Computed values

According to r²SCAN, Ti₃Ga₂Al₃ intermetallic (Pmmm) has an Im ε_inter at ħω = 0.5 eV of 48, an Im ε_inter at ħω = 0.75 eV of 38, an Im ε_inter at ħω = 1 eV of 27, an Im ε_inter at ħω = 1.25 eV of 26, an Im ε_inter at ħω = 1.5 eV of 23 and an Im ε_inter at ħω = 2 eV of 21. According to r2SCAN+rVV10, H₂SeO₃ (P2₁2₁2₁) has a principal EFG component V_zz at the Se site of -39.4 ×10²¹ V/m² and a η of the EFG at Se of 0.26.